First-principles data

(10-10)-oriented Al2O7Rb2Sb2 surface (P-3m1, No. 164), film 14.8 angstroms in thickness / DFT-PBEsol / E_surf: 1.23 J/m²
(101)-oriented Cl6PoRb2 surface (I4/m, No. 87), film 6.0 angstroms in thickness / HSEsol / VBM depth below vacuum: 7.48 eV
Al15CdIn12Mg4Sr8 (I-4m2, No. 119) / HISS / N(E) within ~0.4 eV of E_F: 0.210 states/eV per atom
Cu2ZnSiS4 (Pc) / vdW-DF3-opt1 / computed maximum gap around the Fermi energy: 1.611 eV / computed energy of the lowest unoccupied state relative to the highest occupied state: 1.611 eV [expt.: Cu2ZnSiS4 (orthorhombic, wurtzite-derived, Pmn21): band gap = 3.04 eV]